alpha-quartz SiO2, Ga_{Si}–N_{O} center, charge 0, spin 1, about C1 symmetry, nucleus: O with 2 Si at 1.59 to 1.62 Å, 2.67 Å from the atom with the most spin; r2SCAN on HSE06 geometries (remark: in a test radical the isotropic part was over 25% off the all-electron value); isotropic hyperfine interaction with the oxygen-17 nucleus: -1.51 MHz; oxygen-17 anisotropic hyperfine constant b, defined by A∥ = a + 2b: -3.63 MHz
baddeleyite-type HfO2, point defect V_{Hf}, charge -1, spin 1/2, about C1 symmetry, nucleus: O with 1 O at 1.32 Å and 2 Hf at 2.17 to 2.36 Å, 1.32 Å from the atom with the most spin; HSE06 (remark: the state is in doubt); isotropic hyperfine interaction with the oxygen-17 nucleus: -32.3 MHz; oxygen-17 anisotropic hyperfine constant b, defined by A∥ = a + 2b: -55.4 MHz; ¹⁷O NQCC: -14.0 MHz; η_EFG: 0.53; spin density integrated over the atom's Voronoi cell: 0.307 electrons; spin-up minus spin-down s occupation in the atom's PAW sphere: 0.006 electrons